Computed values

Within r2SCAN+rVV10, Cs4Te2Cl3 (I4/mmm) is found to have a width of the clear window above the lowest plasmon of 1.48 eV, a width of the hyperbolic range of photon energy of 2.38 eV, a chroma C* of 36, a lightness L* of 81, a redness a* of -10 and a yellowness b* of 35.
hexagonal CsY₄Se₅ (P6̄m2) was studied in r2SCAN+rVV10, where its width of the clear window above the lowest plasmon equals 0.00 eV, its width of the hyperbolic range of photon energy equals 0.40 eV, its chroma C* equals 41, its lightness L* equals 58, its redness a* equals 22 and its yellowness b* equals 35.
Within r2SCAN+rVV10, tetragonal KCu₂Se₂ (I4/mmm) is found to have a width of the clear window above the lowest plasmon of 0.43 eV, a width of the hyperbolic range of photon energy of 0.42 eV, a chroma C* of 18, a redness a* of -15, a yellowness b* of 10 and a least plasma energy over polarisations of 1.24 eV.
Within DFT (r2SCAN), Y2MgPd2 (P4/mbm) is found to have a width of the clear window above the lowest plasmon of 0.00 eV, a width of the hyperbolic range of photon energy of 0.00 eV, a lightness L* of 78 and a least plasma energy over polarisations of 3.43 eV.
cubic AgS₂ (Pa3̄) was studied in DFT (r2SCAN), where its width of the clear window above the lowest plasmon equals 0.68 eV, its width of the hyperbolic range of photon energy equals 0.00 eV, its chroma C* equals 34, its lightness L* equals 33, its redness a* equals 30 and its yellowness b* equals -15.
Within r2SCAN+rVV10, BaGaN (P4/nmm) is found to have a width of the clear window above the lowest plasmon of 0.12 eV, a width of the hyperbolic range of photon energy of 0.12 eV, a chroma C* of 7, a lightness L* of 57, a redness a* of 4 and a yellowness b* of -6.
rhombohedral NaTa₃S₆ (R32) was studied in r2SCAN+rVV10, where its width of the clear window above the lowest plasmon equals 1.23 eV, its width of the hyperbolic range of photon energy equals 0.76 eV, its chroma C* equals 8, its lightness L* equals 55, its redness a* equals -1 and its yellowness b* equals -8.
orthorhombic Rb₃Pd₂H₅ (Immm) was studied in r2SCAN+rVV10, where its width of the clear window above the lowest plasmon equals 0.00 eV, its width of the hyperbolic range of photon energy equals 0.36 eV, its chroma C* equals 6, its lightness L* equals 59, its redness a* equals -1 and its yellowness b* equals 6.
cubic Li₂PdBi (F4̄3m) was studied in DFT (r2SCAN), where its width of the clear window above the lowest plasmon equals 0.00 eV, its width of the hyperbolic range of photon energy equals 0.00 eV, its chroma C* equals 36, its lightness L* equals 47, its redness a* equals 25 and its yellowness b* equals -26.
Within r2SCAN+rVV10, orthorhombic AcGaO (Cmcm) is found to have a width of the clear window above the lowest plasmon of 0.16 eV, a width of the hyperbolic range of photon energy of 1.69 eV, a chroma C* of 10, a lightness L* of 62, a redness a* of 9 and a yellowness b* of 4.
orthorhombic CaBC₅ (Amm2) was studied in DFT (r2SCAN), where its width of the clear window above the lowest plasmon equals 0.00 eV, its width of the hyperbolic range of photon energy equals 0.54 eV, its chroma C* equals 45, its lightness L* equals 65, its redness a* equals 17 and its yellowness b* equals 42.
Within DFT (r2SCAN), cubic Sr₂PtAs (Fm3̄m) is found to have a width of the clear window above the lowest plasmon of 0.00 eV, a width of the hyperbolic range of photon energy of 0.00 eV, a chroma C* of 14, a lightness L* of 67, a redness a* of -11 and a yellowness b* of -8.
tetragonal LuSeS (P4/nmm) was studied in DFT (r2SCAN), where its width of the clear window above the lowest plasmon equals 0.00 eV, its width of the hyperbolic range of photon energy equals 2.10 eV, its chroma C* equals 49, its lightness L* equals 79, its redness a* equals 0.00 and its yellowness b* equals 49.
tetragonal CaScCo₄Si₄ (P4/mmm) was studied in DFT (r2SCAN), where its width of the clear window above the lowest plasmon equals 0.00 eV, its width of the hyperbolic range of photon energy equals 0.00 eV, its chroma C* equals 6, its lightness L* equals 70, its redness a* equals 6 and its yellowness b* equals -1.
Within DFT (r2SCAN), tetragonal Sr₂Bi₂IBr (P4/nmm) is found to have a width of the clear window above the lowest plasmon of 0.00 eV, a width of the hyperbolic range of photon energy of 2.18 eV, a chroma C* of 51, a lightness L* of 82, a redness a* of -5 and a yellowness b* of 51.
tetragonal BeSbBr₄ (P4̄2c) was studied in r2SCAN+rVV10, where its width of the clear window above the lowest plasmon equals 1.32 eV, its width of the hyperbolic range of photon energy equals 1.77 eV, its chroma C* equals 25, its lightness L* equals 52, its redness a* equals 24 and its yellowness b* equals 6.
Within DFT (r2SCAN), K3RhGe (P4/nmm) is found to have a width of the clear window above the lowest plasmon of 4.17 eV, a width of the hyperbolic range of photon energy of 0.00 eV, a chroma C* of 5, a lightness L* of 69, a redness a* of -2 and a yellowness b* of 4.
KCuTe2 (P4/nmm) was studied in r2SCAN+rVV10, where its width of the clear window above the lowest plasmon equals 0.47 eV, its width of the hyperbolic range of photon energy equals 2.37 eV, its chroma C* equals 26, its lightness L* equals 75, its redness a* equals -5 and its yellowness b* equals 25.
monoclinic K₂Hf₃Se₆ (C2/m) was studied in r2SCAN+rVV10, where its width of the clear window above the lowest plasmon equals 0.71 eV, its width of the hyperbolic range of photon energy equals 1.06 eV, its chroma C* equals 14, its lightness L* equals 57, its redness a* equals -10 and its yellowness b* equals -10.
Within r2SCAN+rVV10, tetragonal NaTe₃ (P4/nmm) is found to have a width of the clear window above the lowest plasmon of 0.00 eV, a width of the hyperbolic range of photon energy of 1.77 eV, a chroma C* of 9, a lightness L* of 87, a redness a* of -1 and a yellowness b* of 9.
Within DFT (r2SCAN), orthorhombic CsRbAu (Cmcm) is found to have a width of the clear window above the lowest plasmon of 1.32 eV, a width of the hyperbolic range of photon energy of 0.00 eV, a chroma C* of 19, a lightness L* of 30, a redness a* of 19 and a yellowness b* of 3.
Within r2SCAN+rVV10, monoclinic Hg₃TaClF₅ (Cm) is found to have a width of the clear window above the lowest plasmon of 1.38 eV, a width of the hyperbolic range of photon energy of 3.42 eV, a chroma C* of 5, a lightness L* of 73, a redness a* of 2 and a yellowness b* of 5.
1H-CaAlSi (P6̄m2) was studied in r2SCAN+rVV10, where its width of the clear window above the lowest plasmon equals 0.00 eV, its width of the hyperbolic range of photon energy equals 0.15 eV, its chroma C* equals 8, its lightness L* equals 70, its redness a* equals -8 and its yellowness b* equals 0.00.
Within DFT (r2SCAN), trigonal LiTe₂ (P3̄m1) is found to have a width of the clear window above the lowest plasmon of 0.34 eV, a width of the hyperbolic range of photon energy of 0.06 eV, a chroma C* of 5, a lightness L* of 89, a redness a* of -4 and a yellowness b* of -3.